{"compound": "Pb4SnS3Te2", "space_group": "I4mm, no. 107", "system": "(010) slab, 9.3 Å thick layer", "method": "PBE", "valence band maximum below the vacuum level [eV]": 4.09}
{"compound": "ZnP2O6", "space_group": "C2/c, no. 15", "system": "(001) slab, 4.7 Å thick layer", "method": "PBE", "average nearest-neighbour interatomic distance [Å]": 1.576, "film thickness (nucleus to nucleus) [Å]": 6.308, "closest atom–atom distance [Å]": 1.473}
{"compound": "SnGeSi4", "space_group": "P21, no. 4", "method": "r2SCAN", "length of lattice vector a [Å]": 5.668, "cell length b [Å]": 5.657, "unit-cell edge length c [Å]": 8.941}
{"compound": "1T-FeCl2", "space_group": "P-3m1", "system": "sheet, 3 layers", "method": "rev-vdW-DF2", "DOS within ~0.2 eV of EF [states/eV per atom]": 0.803, "spin polarization near EF [%]": -100, "maximum site-projected spin moment [μ_B]": 3.498}
{"compound": "TaNbCN", "space_group": "R3m, no. 160", "system": "point defect Sb_Nb, on 1 of 7 sublattice sites", "method": "PBEsol", "remark": "doubtful: it includes the strain energy of another functional's geometry", "substitution energy E_sub [eV]": 6.12}
{"compound": "hexagonal GaN", "system": "(10-10) slab, 5.6 Å thick layer", "method": "HSE06@PBE", "calculated Eg (direct) [eV]": 3.062, "experiment": "bulk GaN (P63mc): band gap 3.44 eV (direct)"}
{"compound": "Ir4NiPd3Ge3Si5", "space_group": "Pm, no. 6", "method": "r2SCAN", "DOS within ~0.4 eV of EF [states/eV per atom]": 0.263, "formation energy referenced to the Pm phases of Ir4Ni4Ge3Si5 and Ir4Pd4Ge3Si5 [meV atom⁻¹]": 9.964}
{"compound": "AuCuAl4", "space_group": "Cccm, no. 66", "system": "point defect Vac_Au (q = 0), simulation box of 36 atoms", "method": "WC", "DOS within ~0.4 eV of EF [states/eV per atom]": 0.363}
{"compound": "ordered W0.5Mo0.5Si2", "space_group": "C2/m, no. 12", "system": "(100) slab, 12.1 Å thick layer", "method": "PET-MAD-S 1.6 (machine-learned potential)", "surface formation energy [J/m^2]": 2.42}
{"compound": "GaAl2Sb3", "system": "thin (11-20)-oriented layer, ~9 Å thick ({110} of the parent cubic lattice), outermost Sb replaced by P", "method": "HSE06@PBE", "electron affinity [eV]": 4.13}
{"compound": "In2NAs", "space_group": "P3m1, no. 156", "system": "(11-20) slab, 3.9 Å thick layer", "method": "PBE+D3(BJ)", "electron affinity [eV]": 3.69}
{"compound": "GeSb2Se2Te2", "space_group": "R-3m, no. 166", "method": "PBEsol", "DOS within ~0.4 eV of EF [states/eV per atom]": 0.297}
{"compound": "HfGe2SiO8", "space_group": "P2/m, no. 10", "method": "PBEsol", "atomic volume [Å^3/atom]": 9.7}
{"compound": "ZrPtS2Se2", "space_group": "Pm, no. 6", "method": "HSE06@PBE", "calculated band-gap energy [eV]": 0.77}
{"compound": "AgCu2Sn", "space_group": "P-6m2", "system": "(11-20) surface, 6.1 Å film", "method": "r2SCAN", "remark": "doubtful: the cells may differ in a second way, such as a distortion that only some of them made, so their differences needn't come from the stated change", "surface formation energy [J/m^2]": 0.90}
{"compound": "ordered W0.25Mo0.75S1.25Se0.75", "space_group": "Pm, no. 6", "system": "point defect Fe_Mo (next to 5 S and 1 Se), on 1 of 6 sublattice sites", "method": "r2SCAN+D3(BJ)", "length of lattice vector a [Å]": 5.562, "cell length b [Å]": 3.232, "unit-cell edge length c [Å]": 12.60, "mean distance between the dopant and its 6 nearest neighbours [Å]": 2.377, "per-atom volume change ΔV/V0 [%]": -0.273}
{"compound": "Li4NF", "space_group": "I41/a, no. 88", "system": "(001) slab, 4.9 Å thick layer", "method": "PBE", "remark": "doubtful: it includes the strain energy of another functional's geometry", "surface formation energy [J/m^2]": 0.67}
{"compound": "Ti2Al2CN", "space_group": "Imm2, no. 44", "system": "(010) slab, 8.3 Å thick layer", "method": "PBE", "DOS within ~0.2 eV of EF [states/eV per atom]": 0.401}
{"compound": "β-SbO2", "space_group": "C2/c, no. 15", "system": "(001) slab, 14.3 Å thick layer", "method": "rev-vdW-DF2", "work function [eV]": 6.53}
{"compound": "zinc-blende GaBi", "space_group": "F-43m", "system": "(110) surface, 9.0 Å film", "method": "PET-OMAD-S (machine-learned potential)", "surface formation energy [J/m^2]": 0.35}
{"compound": "ordered SnS0.5Se0.5", "system": "2D sheet", "method": "WC", "electron affinity [eV]": 3.35}
{"compound": "cubic perovskite SrSnO3", "method": "rigid-ion Morse (force field)", "longitudinal acoustic velocity (polycrystalline average) [km s⁻¹]": 6.671, "isotropic aggregate VS [km s⁻¹]": 3.849, "θD^el [K]": 534.9}
{"compound": "Nb2CN", "space_group": "P-6m2", "system": "(11-20) surface, 7.4 Å film", "method": "PET-OMAD-S (machine-learned potential)", "surface formation energy [J/m^2]": 2.74}
{"compound": "ScV2N2Br", "space_group": "P-6m2, no. 187", "system": "(11-20) slab, 9.4 Å thick layer", "method": "PBE", "surface formation energy [J/m^2]": 0.48}
{"compound": "HfPtSi", "space_group": "Pnma, no. 62", "system": "point defect Ni_Pt, on 1 of 8 sublattice sites", "method": "PBE", "length of lattice vector a [Å]": 6.575, "cell length b [Å]": 3.888, "unit-cell edge length c [Å]": 7.535, "mean distance between the dopant and its 4 nearest neighbours [Å]": 2.426, "per-atom volume change ΔV/V0 [%]": -1.106}
{"compound": "PtNiCuZn", "space_group": "Pmm2, no. 25", "system": "(110) slab, 4.3 Å thick layer", "method": "PBE", "remark": "doubtful", "DOS within ~0.2 eV of EF [states/eV per atom]": 0.958}
{"compound": "IrCuGe2", "space_group": "Pnnm, no. 58", "method": "WC", "DOS within ~0.2 eV of EF [states/eV per atom]": 0.361}
{"compound": "ordered In0.5Al0.125Ga0.375N", "space_group": "Pm, no. 6", "method": "SevenNet-0 (machine-learned potential)", "atomic volume [Å^3/atom]": 13.7}
{"compound": "ZrV2", "space_group": "I41/amd, no. 141", "system": "point defect Hf_Zr, -1.2% biaxial strain in the (001) plane, 1/8 doping", "method": "BLYP", "DOS within ~0.4 eV of EF [states/eV per atom]": 1.684}
{"compound": "KCaCO3F", "space_group": "P-6m2, no. 187", "method": "HSE06@PBE", "calculated maximum gap around the Fermi energy [eV]": 6.089, "calculated energy separation between the highest filled and lowest empty states [eV]": 6.089}
{"compound": "LaAg2", "space_group": "Fd-3m, no. 227", "system": "point defect Ag_i (q = 0), Ag-rich case, periodic cell with 24 atoms", "method": "PBE", "remark": "doubtful: it includes the strain energy of another functional's geometry", "defect formation enthalpy ΔHf [eV]": 2.40}
{"compound": "CoWP", "space_group": "Pnma, no. 62", "system": "point defect Hf_W, on 1 of 8 sublattice sites", "method": "PET-OMat-S (machine-learned potential)", "substitution energy E_sub [eV]": -1.90}